[HSE06@PBE] Hf1 O6 Sr2 Zr1 (space group Amm2, orthorhombic), pressure: 12 GPa: computed band gap = 5.47 eV
[PBEsol] Ir2 Pd1 (space group I4/mmm, tetragonal), (001) in-plane biaxial strain of +0.8%: density of states within about 0.2 eV of the Fermi level = 1.258 states/eV per atom, mean Fermi velocity = 4.164 10⁵ m/s, energy relative to the unstrained cell = 2.441 meV/atom, mean in-plane stress, positive in tension = 3.481 GPa